Formula & System & Functional & Closest C(ads)–Rh(surf) contact [Å] & Closest I(ads)–Rh(surf) contact [Å] & Intra-adsorbate C–H bond length [Å] & Adsorbate C–C bond length [Å] & Intra-adsorbate C–I bond length [Å] \\
\hline
CH$_{3}$CHI(ads) on Cl-precovered Rh(111) with an Cl areal density of 6.0 × 10^14 cm⁻² & 1.01 nm² cell & rev-vdW-DF2 & 2.06 & 2.60 & 1.10 & 1.51 & 2.24 \\